According to r²SCAN with HSE06 band edges, antisite Y on the Sr sublattice (Y_Sr) in SrY₂O₄ (Cmcm, #63) (in the growth environment that most promotes this defect) has a defect formation energy ΔHD,q (q = +1, EF = EV) of -3.70 eV and a defect formation energy ΔHD,q (q = 0, EF = EV) of 0.97 eV.
According to r²SCAN with HSE06 band edges, H in an interstitial position (Hᵢ) in t-AlF₃ (in the growth environment that most promotes this defect) has a defect formation energy ΔHD,q (q = +1, EF = EV) of -2.94 eV, a defect formation energy ΔHD,q (q = 0, EF = EV) of 4.10 eV and a defect formation energy ΔHD,q (q = -1, EF = EV) of 10.68 eV.